According to r2SCAN meta-GGA, cubic Mo4Co2C(100) surface [#227] (Mo2C2 termination above 2 Co and, on the other side, 2 Co termination above Mo) has an averaged surface energy E_surf of 3.18 J/m² and an average of the principal surface stresses (mean of both faces, tension positive) of 2.3 N/m. According to r2SCAN meta-GGA, the (S_{C}–N_{C}) defect complex in diamond (carbon) (remark: N_C–S_C(-1) has rearranged away from the named sites) has a (+/-) defect level above the top of the valence band of 3.48 eV. At the HSE06 hybrid DFT level, the (101) surface of Pr3NS3 [Pnma] (ending in half a plane of S over half a plane of S and Pr, from the bulk band edges) (remark: 4f levels left out) shows an electron affinity χ of 3.60 eV. According to r²SCAN+rVV10, an excess electron self-trapped as a small polaron in triclinic C15H10Cl2O [#2] (remark: no self-trapped carrier was found) has a self-trapping energy of 0.00 eV.